Computed values

crystal, case, theory, WBI of the Mo–N bond to the leaving group, intrinsic atomic orbital (IAO) charge on the Mo center [e], leaving N atom charge (IAO) [e]
the first transition state in the aqueous cleavage of the Mo-N bond of MoO2(OH)-NHMoO2OH (a cluster model of the oxidised surface of a nitride of Mo) by HF, "3 further explicit waters, etchant at 1 mol/L, a path on which the metal first binds the new group; at this point: Mo-F forms and H transfer", ωB97M-V/SMD//B3LYP-D4, 0.54, 1.83, -0.95